Within r2SCAN, a (0001) slab of Mn3Sn (space group #194) (8.5 Å thick layer) (remark: doubtful: it includes the strain energy of another functional's geometry) is found to have a surface energy of 0.9 J m⁻².
Within WC, Y8RuCu2 (space group #12) is found to have a near-Fermi-level density of states (DOS, window half-width ≈ 0.4 eV) of 0.883 states/eV per atom.